DFT results

Within DFT-LDA, I substituting for Te (site 2 of 3) in W4Se5Te3 in P3m1 (1 in 9) (remark: doubtful) is found to have a net spin magnetization integrated over the cell of 0.164 Bohr magnetons and a maximum local spin moment of 0.031 Bohr magnetons. Ga substituting for Si (6-fold site) in Ge2SiN4 in R3m (1 in 4) was studied in DFT-LDA (remark: doubtful), where its net spin magnetization integrated over the cell equals 0.481 Bohr magnetons and its maximum local spin moment equals 0.064 Bohr magnetons. A neutral Sb_i center in InGaAlSb3 in Cm (36-site supercell) was studied in DFT-LDA (remark: doubtful), where its net spin magnetization integrated over the cell equals 0.000 Bohr magnetons and its maximum local spin moment equals 0.000 Bohr magnetons. A neutral Hg_S center (next to 4 Zn) in HgZn2S3 in P63mc (36-site supercell) was studied in DFT-LDA, where its net spin magnetization integrated over the cell equals 0.000 Bohr magnetons and its maximum local spin moment equals 0.000 Bohr magnetons. A N_O center (site 1 of 2) in BaZrO3 in I4/mcm (1-in-18 replacement) was studied in DFT-LDA, where its net spin magnetization integrated over the cell equals 1 Bohr magnetons and its maximum local spin moment equals 0.634 Bohr magnetons. Within DFT-LDA, a neutral Va_O center (next to 5 Mg and 1 Mn) in Mg3MnO4 in C2/m (32-site supercell) is found to have a net spin magnetization integrated over the cell of 0.000 Bohr magnetons and a maximum local spin moment of 4.705 Bohr magnetons. Within DFT (PBEsol), a Se_F center in KAuF4 in I4/mcm (1-in-16 replacement) is found to have a net spin magnetization integrated over the cell of 1 Bohr magnetons and a maximum local spin moment of 0.489 Bohr magnetons. Within r2SCAN meta-GGA, a neutral Va_In center in rock salt InN (32-site supercell) (remark: doubtful) is found to have a net spin magnetization integrated over the cell of 3 Bohr magnetons and a maximum local spin moment of 0.225 Bohr magnetons. Within TPSS, a Sn_Al center (site 3 of 4) in Al4TeSeS2 in P3m1 (1-in-16 replacement) (remark: doubtful) is found to have a net spin magnetization integrated over the cell of 0.000 Bohr magnetons and a maximum local spin moment of 0.000 Bohr magnetons. Within DFT (PBE), a neutral Va_S center in CaSO4 in F-43m (24-site supercell) is found to have a net spin magnetization integrated over the cell of 6 Bohr magnetons. Within DFT-LDA, a neutral Va_Te center in t-Te (+1% biaxial strain in the (0001) plane, 27-atom supercell) (remark: doubtful) is found to have a net spin magnetization integrated over the cell of 0.000 Bohr magnetons. A neutral Va_Sc center in Y2ScInN4 in R3m (-3.6% biaxial strain in the (0001) plane, 32-atom supercell) was studied in DFT (PBE) (remark: doubtful: the moment doesn't fit the electron count, so bands are partly filled on this k-mesh), where its net spin magnetization integrated over the cell equals 0.613 Bohr magnetons and its maximum local spin moment equals 0.225 Bohr magnetons. Within PBE+D3, a neutral Va_K center in KAlF4 in P4/mbm (24-site supercell) is found to have a net spin magnetization integrated over the cell of 1.002 Bohr magnetons and a maximum local spin moment of 0.078 Bohr magnetons. Within RPBE, a neutral Va_Al center (site 1 of 5) in InAl5P6 in P3m1 (48-site supercell) (remark: doubtful: the moment doesn't fit the electron count, so bands are partly filled on this k-mesh) is found to have a net spin magnetization integrated over the cell of 1.444 Bohr magnetons and a maximum local spin moment of 0.168 Bohr magnetons. A neutral Va_Pb center in rock salt PbTe in Fm-3m (32-site supercell) was studied in DFT (PBEsol) (remark: doubtful: the moment doesn't fit the electron count, so bands are partly filled on this k-mesh), where its net spin magnetization integrated over the cell equals 0.952 Bohr magnetons and its maximum local spin moment equals 0.052 Bohr magnetons. Within PBEsol+D3, a neutral Va_Al center (site 1 of 3) in Na7Al3O8 in P-1 (36-site supercell) is found to have a net spin magnetization integrated over the cell of 3 Bohr magnetons and a maximum local spin moment of 0.879 Bohr magnetons.